DFT results

Compound, Symmetry, Case, Functional, Remark, Result, experiment
Sn2SiGeO8, Immm, -, r²SCAN+rVV10, -, energy of formation -2.10 eV/atom, -
Os, P63/mmc, "(10-10) surface, 14.2 Å film", PBEsol, -, surface energy 3.89 J/m2, -
Sc₂In₂AlN₅, C2/m, "(100) face, d_slab = 4.6 Å", r2SCAN, -, mean distance to the nearest neighbour 2.081 Å; distance between the film's outermost nuclei 3.578 Å; shortest distance between two atoms 1.893 Å, -
FeB-type MnB, Pnma, "(001) surface, 6.1 Å film", PBEsol, -, surface energy 3.67 J/m2, -
HfOs₂, P6₃/mmc, "(101̄0) face, d_slab = 13.5 Å", PBE, -, mean distance to the nearest neighbour 2.660 Å; distance between the film's outermost nuclei 12.10 Å; shortest distance between two atoms 2.401 Å, -
MoSTe, P-3m1, under -0.8% of biaxial strain in the (0001) plane (on the ordered crystal's own axes), PBE+D3(BJ), -, lattice constant a 3.292 Å; lattice constant c 12.99 Å, -
Ge2PBr, -, sheet, r2SCAN, -, ionization energy 5.53 eV, -
FeB-type lanthanum monosilicide, -, "(010) face, d_slab = 7.9 Å", LDA, doubtful: it includes the strain energy of another functional's geometry, surface energy 1.12 J/m2, -
MoRu, P6̄m2, "(112̄0) face, d_slab = 4.1 Å", PBEsol, -, density of states within about 0.2 eV of the Fermi level 1.326 states/eV per atom, -
Sc₃In₂N₅, C2/m, "(100) face, d_slab = 4.6 Å", SevenNet-l3i5 (machine-learned potential), -, surface energy 1.83 J/m2, -
θ-Al2Cu, I4/mcm, "neutral N interstitial, 24-atom cell, Al-rich", PET-OMat-S (machine-learned potential), -, defect formation energy -1.42 eV, -
MnCo₂, P3̄m1, "(0001) face, d_slab = 11.9 Å", LDA, doubtful, density of states at the Fermi level 1.588 states/eV per atom, -
ScGaS₃, P3m1, "ultrathin sheet, 3-layer stack", PBE, doubtful, work function 7.13 eV, -
Na₅ReO₆, C2/m, "Mg_Na defect (site 1 of 3), x_Mg = 20%", r2SCAN, -, net spin moment of the cell 1 μB; largest spin moment on one atom 0.495 μB, -
FeSi-type cobalt monosilicide, -, -, HSE03, -, calculated band gap 0.00 eV, -
Rb₂Pd₃Te₄, Fddd, -, MACE-MPA-0 (machine-learned potential), -, energy of formation -0.64 eV/atom, -
titanium monosilicide (TiSi), Cmmm, "(010) face, d_slab = 8.3 Å", PBE, -, density of states within about 0.2 eV of the Fermi level 0.848 states/eV per atom, -
nickel thiogallate (NiGa₂S₄), C2/m, -, LDA, -, largest spin moment on one atom 0.821 μB, -
AuCuSn₂, Pnnm, "(001) face, d_slab = 4.4 Å", PBE, -, surface energy 0.65 J/m2, -
ScInN₂, P4/mmm, "Al_Sc defect, 1-in-8 replacement", PBE, -, lattice constant a 3.239 Å; lattice constant c 4.617 Å; mean distance from the doped site to its 6 nearest neighbours 2.209 Å; change in volume per atom -1.381 %, -
Ta₂MoCo₉, R3m, -, SevenNet-l3i5 (machine-learned potential), -, bulk modulus 241 GPa, -
orthorhombic ruthenium diboride, -, "Au_Ru defect, 1-in-8 replacement", revTPSS, -, density of states within about 0.4 eV of the Fermi level 0.350 states/eV per atom, -
CdI2-type magnesium diiodide, -, "ultrathin sheet, layer number N = 1", PET-OMAD-S (machine-learned potential), doubtful: it includes the strain energy of another functional's geometry, energy of formation -1.23 eV/atom, -
CdHgSTe, P3m1, -, Stillinger-Weber (force field), -, elastic constant C44 19.69 GPa; Poisson's ratio (Hill average) 0.322; longitudinal speed of sound in a polycrystal 3.416 km/s; transverse speed of sound in a polycrystal 1.751 km/s; elastic Debye temperature 189.8 K, -
elemental silicon-II, -, "(001) face, d_slab = 4.6 Å", PBEsol, -, surface energy 1.11 J/m2, "Si (Fd-3m): surface energy = 1.24 J/m² (single crystal, solid-vapour)"
titanium mononitride (TiN), -, "(112̄0)-cut slab, ~7 Å thick, outermost Ti replaced by Cr", PBE, -, work function 4.22 eV, -
ZrTaC₂, P4/mmm, "neutral Zr_Ta defect, 32-atom supercell", PBE, -, mean outward shift of the defect site's first shell of neighbours 0.049 Å; largest shift of a host atom 0.055 Å, -
PbF2, Fm-3m, -, HSE06@PBE, -, calculated smallest direct gap 5.832 eV, "band gap = 5.0 eV (CaF2 type, approximate)"
CoAg, R3̄m, "(112̄0) face, d_slab = 8.1 Å", revPBE, -, net moment 0.88 μB/atom, -
Pd₆Te₅Se, R32, -, AM05, doubtful: it includes the strain energy of another functional's geometry, energy of formation -0.35 eV/atom, -
MgCdZn₄O₆, P3m1, -, PBE, -, lattice constant a 3.331 Å; lattice constant c 16.32 Å, -
TaWS₂Se₂, P3m1, "neutral V_S defect (next to 3 W), 24-atom supercell", r²SCAN+D3(BJ), -, mean outward shift of the defect site's first shell of neighbours -0.036 Å; largest shift of a host atom 0.037 Å, -